Calculated properties

When WO3 (P21/c) is measured, the refractive index is 2.3. TPSSh gives tetragonal WO3 (#130) (remark: doubtful: the cell's symmetry or starting geometry may have kept it from a lower structure) an onset energy of strong light absorption (abs. coeff. 10/μm) of 2.607 eV, a reflectance at 589 nm of 23.50 %, a n(589 nm) of 2.881, an optical extinction coefficient at a wavelength of 589 nm of 0.021, a n(193 nm) of 1.158 and an optical extinction coefficient at a wavelength of 193 nm of 1.812.
DFT (PBEsol) predicts that Cr6GaP (Pm-3) has a ΔHf of -0.27 eV per atom.
DFT (PBEsol) predicts that SmPt2Zn2 (P4/mmm) has a mean atomic volume of 18.7 Å3/atom.
TASK predicts that Mg2Cd3S4Te (#160) has a computed minimum direct energy gap of 1.777 eV.
DFT (PBEsol) gives CdBe2ZnS4 (#156) a mean atomic volume of 17.9 Å3/atom.
hybrid DFT (HSE06) gives Nb4Fe2NiPtSn4 (#82) a mean atomic volume of 18.0 Å3/atom.
PBEsol+DMFT gives MnNi2As (#123) ((001) plane strained biaxially by -1.6%) a maximum long-time d-shell magnetic moment in the paramagnetic phase of 2.742 Bohr magnetons and a largest instantaneous d-shell magnetic moment of 3.090 Bohr magnetons.
DFT (r2SCAN) predicts that AgGaSe2O8 (#12) (uniaxially strained by +3.6% along [001]) has a me* of 0.42 m_0.
PBE0-1/3 gives C12H10CuN12 (#2) a computed E_gap of 5.70 eV.
DFT (PBEsol) predicts that Ta4AuC2Sb (P-6m2) has a ΔHf of -0.43 eV per atom.
MS2 gives Cd3MgS2Te2 (#25) ((100) plane strained biaxially by -0.8%) a computed minimum direct energy gap of 1.075 eV.
rVV10 predicts that Mn6GaGe (#123) (remark: not the ground state) has a magnetization M of 1.23 μB/atom.